Calculations on monoclinic Tl2SnS3 (P21/m) (element: Sn) with r²SCAN yield a span of ¹¹⁹Sn chemical isomer shifts among the tin sites of 0.00 mm/s and a quadrupolar splitting (QS) of tin-119 of 0.34 mm/s.

With r2SCAN+rVV10, we obtain for rhombohedral Li5AuBi2 (R-3m) a density ρ of 6.30 g cm⁻³, an E_coh of 2.61 eV per atom and a D(EF) of 0.114 per eV per atom.

Calculations on rhombohedral iron trifluoride (R-3c) (transition: Néel) with PBE+U linear response, mean field yield a Néel temperature in the mean-field approximation (linear response) of 562 K.

Calculations on Al2SeS2 (C2/c) with HSE yield a formation energy per atom of -1.1 eV per atom.